formula  case  theory  remark  result
clean GaAs(111)A-2×2  neutral Sb atom on As's site, 1.66 nm² cell  r2SCAN+rVV10  this method missed its lab check  segregation energy from the sixth atomic layer to the second atomic layer (a fourfold site) (negative if favourable) -0.18 eV; segregation energy from the sixth atomic layer to the second atomic layer (a threefold site) (negative if favourable) -0.22 eV; segregation energy from the sixth atomic layer to the fourth atomic layer (negative if favourable) -0.06 eV
bare GaAs(111)A(2×2) slab  neutral S atom on As's site, 1.66 nm² simulation cell  RPBE//r2SCAN+rVV10  r2SCAN+rVV10 missed its lab check; includes a rearrangement of the surface; may include the trapping of the dopant's carrier  segregation energy from the sixth atomic layer to the second atomic layer (a fourfold site) (negative if favourable) -0.12 eV